near-interface Si dangling bond backed by three Si, HfSiO4 on Si(001), 0.5 Å into the Si from interface 2, the lower (001) face of Si against HfSiO4, total charge +1, reaction: Si-H + H in a bond of the channel → bare Si + H2 by r²SCAN + transition-state theory with a kT/h prefactor (remark: one path at one site in one model; the H2 is bound to the site; the same calculation in HSE06 missed its lab check) => log₁₀ of the forward reaction rate (s⁻¹) including zero-point energy at 125 °C 4.6, log₁₀ of the forward reaction rate (s⁻¹) including zero-point energy at 400 °C 8.2, log10(k_rev/s⁻¹) with zero-point energy correction at 125 °C 7.0, log10(k_rev/s⁻¹) with zero-point energy correction at 400 °C 9.6
(001) silicon with a SiO2 overlayer, Si dangling bond (backed by three Si, a model of the Pb1 centre) near the interface, 0.6 Å into the Si from interface 2, total charge 0, reaction: Si-H → bare Si + H in a nearby bond by HSE06 + transition-state theory with a kT/h prefactor (remark: one path at one site in one model; this method missed its lab check) => log₁₀ of the forward reaction rate (s⁻¹) including zero-point energy at 125 °C -19.7, log₁₀ of the forward reaction rate (s⁻¹) including zero-point energy at 400 °C -6.1, log10(k_rev/s⁻¹) with zero-point energy correction at 125 °C 5.2, log10(k_rev/s⁻¹) with zero-point energy correction at 400 °C 8.6
trivalent carbon defect bonded to three silicon atoms near the interface of SiO2 on the polar faces of 4H-SiC, 0.8 Å into the 4H-SiC from interface 2, the C face, (000-1), of 4H-SiC against SiO2, total charge 0, reaction: C-H + H′2 → C-H′ + HH′ by r²SCAN + transition-state theory with a kT/h prefactor (remark: one path at one site in one model; the same calculation in HSE06 missed its lab check) => log₁₀ of the forward reaction rate (s⁻¹) including zero-point energy at 125 °C -32.1, log₁₀ of the forward reaction rate (s⁻¹) including zero-point energy at 400 °C -13.5, log10(k_rev/s⁻¹) with zero-point energy correction at 125 °C -32.2, log10(k_rev/s⁻¹) with zero-point energy correction at 400 °C -13.5
Si dangling bond with two Ge back bonds and one O back bond near the interface between a HfO2/SiO2 stack and Si0.75Ge0.25(001) strained to the Si lattice constant, 0.4 Å into the Si0.75Ge0.25 from interface 4, the lower (001) face of Si0.75Ge0.25 against SiO2, total charge 0, reaction: Si-H → bare Si + H on a nearby anion by HSE06 + transition-state theory with a kT/h prefactor (remark: one path at one site in one model; this method missed its lab check) => log₁₀ of the forward reaction rate (s⁻¹) including zero-point energy at 125 °C -19.6, log₁₀ of the forward reaction rate (s⁻¹) including zero-point energy at 400 °C -6.1
an O vacancy near the interface of amorphous HfO2 on amorphous InGaZnO4, 1.0 Å into the amorphous InGaZnO4 from interface 1, total charge +1, reaction: H in the O vacancy → the vacancy + H on a nearby anion by HISS + transition-state theory with a kT/h prefactor (remark: one path at one site in one model; may include a change elsewhere in the stack; not checked against measurements) => log₁₀ of the forward reaction rate (s⁻¹) including zero-point energy at 125 °C 3.9, log₁₀ of the forward reaction rate (s⁻¹) including zero-point energy at 400 °C 7.8
a Si dangling bond (backed by three O) near the interface of SiO2 on Si0.75Ge0.25(001) strained to Si, 3.6 Å into the amorphous SiO2 from interface 2, total charge 0, reaction: Si-Cl + H2O → Si-OH + HCl by RPBE + transition-state theory with a kT/h prefactor (remark: one path at one site in one model; the reactants have a lower arrangement; not checked against measurements) => log₁₀ of the forward reaction rate (s⁻¹) including zero-point energy at 125 °C 0.4, log₁₀ of the forward reaction rate (s⁻¹) including zero-point energy at 400 °C 5.7
an O vacancy near the interface of amorphous HfO2 on amorphous In2O3, 0.6 Å into the amorphous In2O3 from interface 1, total charge +2, reaction: H in the O vacancy + H on a nearby anion → the vacancy + H2 by r²SCAN + transition-state theory with a kT/h prefactor (remark: one path at one site in one model; the reactants have a lower arrangement; not checked against measurements) => log₁₀ of the forward reaction rate (s⁻¹) including zero-point energy at 125 °C 5.7, log₁₀ of the forward reaction rate (s⁻¹) including zero-point energy at 400 °C 8.8
a regular Si-O bond near the interface of Si4O5N2 on Si(001), 0.7 Å into the Si from interface 1, total charge 0, reaction: Si-O + H2 → Si-H + H-O by HSE06 + transition-state theory with a kT/h prefactor (remark: one path at one site in one model; not checked against measurements) => log₁₀ of the forward reaction rate (s⁻¹) including zero-point energy at 125 °C -1.6, log₁₀ of the forward reaction rate (s⁻¹) including zero-point energy at 400 °C 4.6, log10(k_rev/s⁻¹) with zero-point energy correction at 125 °C -2.9, log10(k_rev/s⁻¹) with zero-point energy correction at 400 °C 3.8